Calculated properties

compound & system & theory & remark & result \\
\hline
Pca2₁ ZrO$_{2}$ with 6.25% Sr on cation sites, compensated by vacancies on 3.12% of O sites & (001) thin film under 0% epitaxial strain, equal biaxial, one Zr$_{30}$Sr$_{2}$O$_{62}$ SQS supercell, single-domain, Cartesian 1 along the longest lattice vector of the polar cell, 3 along +P with fluorite as the zero of polarization & LDA & not checked against measurements & 33 component of the piezoelectric stress tensor e -1.73 C/m2; 31 component of the piezoelectric stress tensor e -0.70 C/m2; 32 component of the piezoelectric stress tensor e -1.95 C/m2; 15 component of the piezoelectric stress tensor e -0.14 C/m2; 24 component of the piezoelectric stress tensor e 0.63 C/m2 \\
MoO$_{2}$Br on Si-terminated Mo$_{3}$Si(110) & - & r2SCAN+rVV10//rev-vdW-DF2 & the same calculation in rev-vdW-DF2 missed its lab check & adsorption energy, with more negative values meaning stronger binding -4.59 eV; formation energy w.r.t. Mo(s) + HBr(g) + H$_{2}$O(g) + H$_{2}$(g) -2.72 eV \\
Al/Sc-terminated Al$_{3}$Sc(111) with adsorbed CH$_{3}$NCH$_{2}$ & - & detailed balance with unit sticking on rev-vdW-DF2 & this method missed its lab check on binding energies & desorption rate constant at 200 °C, log10(k/s⁻¹) -3.4; desorption rate constant at 300 °C, log10(k/s⁻¹) 0.3; desorption rate constant at 400 °C, log10(k/s⁻¹) 2.8 \\
first-formed intermediate of the aqueous etch step in which H2O, with the help of H$_{3}$PO$_{4}$, breaks the Si-N bond of Si(NH$_{2}$)(OH)$_{2}$-NH$_{2}$ (a cluster representing silicon nitride) & 3 further explicit waters, etchant at 1 mol/L, associative path; at this point: adduct & ωB97M-V/SMD//B3LYP-D4 & - & Wiberg bond index of the Si–N bond to the leaving group 0.44; partial charge on the central Si from IAO population analysis 1.80 e; IAO charge on the leaving N -0.76 e \\